DFT results

* Al₂In₃NP₄ in Cm, No. 8, neutral lithium at an interstitial site (Liᵢ), 30-atom cell, from the pure elements: PET-OMat-S (machine-learned potential) formation enthalpy -0.55 eV